HSE06 gives substitutional Ga on the As site near the interface of Al₂O₃ on In₀.₅Ga₀.₅As(110) (IF 1, upper (110) In₀.₅Ga₀.₅As face against Al₂O₃, depth 3.1 Å in In₀.₅Ga₀.₅As, NN: 2 Ga, 2 In) (remark: one site in one model) a net spin moment (charge state 0) of 0.00 μB, a length of the Ga atom's shortest bond, to Ga (charge state 0) of 2.381 Å and an intrinsic atomic orbital (IAO) charge of the Ga atom (charge state 0) of -0.35 e.
r²SCAN predicts that Ga substituting for Al complexed with C substituting for O in α-aluminum(III) oxide [R-3c] (q = +2) has a Bader charge of O (one atom 2.6 Å from the defect's centre) of -1.61 e, a Bader charge of O (one atom 2.7 Å from the defect's centre) of -1.67 e, a Bader charge of Al (one atom 3.2 Å from the defect's centre) of 2.52 e, a Bader charge of O (mean over 2 atoms 3.2 Å from the defect's centre) of -1.69 e, a Bader charge of O (one atom 3.3 Å from the defect's centre) of -1.60 e and a Bader charge of O (one atom 4.1 Å from the defect's centre) of -1.68 e.
HSE06 on r²SCAN geometries gives interstitial F at the As core of the 30° Shockley partial in GaAs (gallium monoarsenide) [F-43m] (Burgers vector 1/6⟨112⟩, line along ⟨110⟩, glide plane (111), core structure: glide set, with its core atoms paired along the line, one defect per 16.0 Å of line) (remark: the same calculation in r2SCAN missed its lab check in Si; includes the potential of a charged line, which depends on the cell) a binding energy to the dislocation (positive if they attract, charge -1) of 1.17 eV.
PBEsol on HSE06 geometries gives Ti substituting for Hf complexed with F substituting for O in baddeleyite-type hafnium(IV) oxide (charge 0, spin 1/2, on the O site with 3 Hf at a mean 2.08 Å, about C1 symmetry, nucleus: Ti with 6 O at 2.00 to 2.32 Å and 1 F at 2.21 Å, part of the defect and with the most spin) a net spin on the atom (in its Voronoi cell) of 0.850 electrons.
r²SCAN+rVV10 with HSE06 band edges gives Cd on In's site in In3AlAs4 [P-43m] (an ordered alloy, in the growth that favours it most, with chemical potentials relative to the elements of -0.17 eV for Cd and -0.61 eV for In) (remark: not checked against measurements) a formation energy with Fermi level at valence band top (charge 0) of 0.81 eV, a formation energy with Fermi level at valence band top (charge -1) of 0.92 eV and a formation energy with Fermi level in mid gap of 0.40 eV.
r²SCAN+rVV10 gives the band of the wag of SiH2 bonded to C and Ge (mixed with the rock of CH3 bonded to Si; Si-C stretch of CH3 bonded to Si; one mode per cell) at the reacting site after the step SiH3CH3(g) → SiH2CH3* + H* (at neighbouring atoms of two dimers in one row (bare Si and bare Ge)) on silicon (001) (clean, 2x1 reconstruction) (cell covering 2.4 square nanometres) (remark: not checked against measurements; the product may have lower forms) an infrared intensity (per cell, field normal to the surface) of 4.6 km/mol.
rev-vdW-DF2 gives the reaction IrCp(CO)2* + O* → IrCp(CO)* + CO2* on Ir(111) precovered with 7.4 O per nm² (1.61 nm² of surface per periodic cell) (remark: the barrier may be far too high, as the path may not begin at the reactant's lowest pose) a Ir-C distance in the transition state (breaking bond) of 2.12 Å, a C-O distance in the transition state (forming bond) of 1.98 Å, a magnitude of the transition state's imaginary frequency (rigid slab) of 370 cm-1, a net Bader charge on the adsorbate in the transition state of -0.27 e and a zero-point correction to the forward barrier of -0.03 eV.
r²SCAN molecular dynamics predicts that one impact of a neutral 35 eV Ar atom on Si₃N₄ (amorphous, rearranged, with NH₂ and NH) (at normal incidence, lateral offsets 1.12 Å from N (4.2 Å down from the top) and 0.41 Å from Si (5.2 Å down from the top), surface at 0 K) (remark: one trajectory, not a mean; a learned potential made the glass) has a greatest recoil energy of any of the slab's H atoms of 0.53 eV.
PBE0-D3(BJ)/SMD//B3LYP-D4 gives aqueous cleavage of the Si-P bond in SiF₃-PH₂ (cluster model of phosphorus-doped silicon) by OH⁻ (plus 3 explicit H2O, etchant conc. 1 M, proceeding associatively) (remark: this method missed its lab check; in ωB97M-V/SMD it lies below a neighboring minimum, so is no barrier from that side) a Gibbs energy of the third transition state relative to the separated reactants (H transfer, 25 °C) of -40.0 kJ/mol.
r²SCAN ΔSCF gives an O atom (of a hydroxyl; neighbours Ga at 1.91 Å (which has 4 O), In at 2.23 Å (6 O); H at 0.995 Å; 1.0 Å from the defect) at interstitial H (charge -1; as a hydroxyl; nearest metals Ga at 2.3 Å, In at 2.7 Å, In at 2.8 Å, In at 2.9 Å and In at 3.1 Å) in a-InGaO (In:Ga = 3:1) (remark: a learned potential made the glass; metals trap two of the electrons, and in HSE06 such forms are almost never as stable as charge +1; includes a lasting rearrangement of the glass; without the cell's charged background, about 0.2 eV higher per unit of positive charge) a core-level O 1s binding-energy shift (relative to its element's mean in the defect-free film) of 0.61 eV.
ωB97X-D3(BJ) predicts that the reactant complex of the gas-phase protolysis ScCp2Cl + CH3OH → Sc(CH3O)Cp2 + HCl (calculated as a singlet) has a H-Cl distance (bond that the reaction forms) of 2.32 Å and a H-Cl Mayer bond order (bond that the reaction forms) of 0.07.
r²SCAN + one-dimensional multiphonon theory with HSE06 coupling predicts that Re on Ti's site in tetragonal SrTiO3 [I4/mcm] (net spin 2 μB at charge +1 and 3 μB at charge 0) (remark: the carrier changes its orbital on the way; depends on the cell's size; may include a distortion of the host itself; from an extrapolated curve; such values missed their lab check badly, and real capture can be far faster) has a direct multiphonon capture cross-section at 300 K (hole capture at charge 0) of 3.1e-19 cm².
optB88-vdW//rev-vdW-DF2 predicts that loss of one H atom from adsorbed CH₃NH to the surface, forming CH₂NH* and H*, on Al-terminated Ni₂Al₃(10-11) (remark: the same calculation in rev-vdW-DF2 missed its lab check; the barrier may be too low, as DFT didn't follow the whole path) has an activation barrier from the adsorbed reactant of 1.31 eV.
transition-state theory with Eckart tunneling on PW6B95-D3(BJ)//ωB97X-D3(BJ) predicts that the gas-phase protolysis Sc(Me-amd)3 + CH3OH → Sc(Me-amd)2(CH3O) + HMe-amd (HMe-amd: N,N'-dimethylacetamidine, Me-amd: N,N'-dimethylacetamidinate) (remark: the same calculation in ωB97M-V missed its lab check on rates; overstated, as the saddle lies below the reactants) has a log10 of the rate constant in cm³ molecule⁻¹ s⁻¹ (100 °C, high-pressure limit) of -10.4, a log10 of the rate constant in cm³ molecule⁻¹ s⁻¹ (200 °C, high-pressure limit) of -11.5, a log10 of the rate constant in cm³ molecule⁻¹ s⁻¹ (300 °C, high-pressure limit) of -12.2 and a log10 of the rate constant in cm³ molecule⁻¹ s⁻¹ (400 °C, high-pressure limit) of -12.7.
BEEF-vdW on rescaled rev-vdW-DF2 geometries gives one Nb atom filling a single Si vacancy in the uppermost plane of the Co/Si-terminated CoSi₂ (110) facet (remark: the same calculation in rev-vdW-DF2 missed its lab check on pure metals) a substitution energy (Nb taken from solid Nb, Si returned to solid Si) of 0.83 eV and a segregation energy (from the like site 3.8 Å deep, negative if this site is favored) of 0.35 eV.
harmonic transition-state theory on rev-vdW-DF2 gives the transfer of one hydrogen atom from (CH₃)₂NNH₂* to the surface, leaving CH₃N(CH₂)NH₂*, on Mo(110) initially covered with 2.3 Cp rings/nm² (1.75 nm² of surface per periodic cell) (remark: this method missed its lab check on clean surfaces' barriers; may be too fast, as any rise to the separated fragments isn't counted) a log10 of the forward rate constant in s⁻¹ (200 °C) of 9.6, a log10 of the forward rate constant in s⁻¹ (300 °C) of 10.1 and a log10 of the forward rate constant in s⁻¹ (400 °C) of 10.5.